α-SiO₂(0001) (quartz) with 9.7 geminal Si–OH groups per nm², C atom (in C12H33HfN4; bonded to 3 H and C; C-C 1.51 Å) of reacted Hf(NEtMe)4 (turned into C12H33HfN4 (with H from the slab, on O)), adsorbed at an areal density of 0.70/nm²
functional: PBEsol ΔSCF on r²SCAN+rVV10 geometries
remark: not checked against measurements; other products may be lower
C 1s XPS chemical shift with respect to C bonded to 3 H and one C in gaseous tetrakis(ethylmethylamido)hafnium: 0.52 eV

Ru(0001), with a quarter layer of O in hcp hollows (2×2), C atom (bonded to H and 2 C, and to Ru of the surface; one of 4 alike) of intact adsorbed benzaldehyde, coverage 0.99 per nm²
functional: r²SCAN ΔSCF on r²SCAN+rVV10 geometries
remark: not checked against measurements; a bond of the surface opens
core-level C 1s binding-energy shift (relative to C bonded to H and 2 C in gaseous benzaldehyde, 1.38 and 1.40 Å from its heavy neighbours, after adding the adsorbate-free surface's work function): -1.52 eV
initial-state part of the C 1s shift (relative to C bonded to H and 2 C in gaseous benzaldehyde, 1.38 and 1.40 Å from its heavy neighbours, after adding the adsorbate-free surface's work function): 1.18 eV
final-state (screening) part of the C 1s shift (relative to C bonded to H and 2 C in gaseous benzaldehyde, 1.38 and 1.40 Å from its heavy neighbours, after adding the adsorbate-free surface's work function): -2.70 eV

Mo(110), with half a layer of O in threefold hollows (2×1), C atom (bonded to 2 H, O and C) of intact adsorbed EtOH, coverage 0.89 per nm²
functional: PBEsol ΔSCF on r²SCAN+rVV10 geometries
remark: not checked against measurements
core-level C 1s binding-energy shift (relative to C bonded to 2 H, O and C in gaseous EtOH, after adding the adsorbate-free surface's work function): -0.48 eV

diamond cubic Si, Clᵢ-C_Si, charge +1, atom: C with 4 Si at 1.93 to 2.03 Å, part of the defect
functional: HSE06 ΔSCF on r²SCAN geometries
remark: such values missed their lab check; one k-point can split like atoms by about 0.3 eV
C 1s core-level binding energy shift relative to substitutional C on the Si site in charge state 0: 0.28 eV